With DFT (LDA), we obtain for a sheet of Re2WS6 an electronic density of states near the Fermi level (within about 0.4 eV) of 0.588 states/eV per atom.
With DFT-r2SCAN, we obtain for the (010) surface plane of orthorhombic AlIn2P2As (Imm2, no. 44) (t_film = 12.4 Å) a calculated minimum direct band gap of 1.611 eV.
Calculations on the (101) surface of CuO (P42/mmc) (10.3 Å film) with WC yield an electronic density of states near the Fermi level (within about 0.2 eV) of 0.615 states/eV per atom.
Calculations on a Br atom occupying a S lattice site (Br_S) (site 2 of 2) in trigonal Pt2S2SeTe (P3m1, no. 156) (1 in every 8 substituted) with PBE+D3(BJ) yield an electronic density of states near the Fermi level (within about 0.4 eV) of 0.342 states/eV per atom.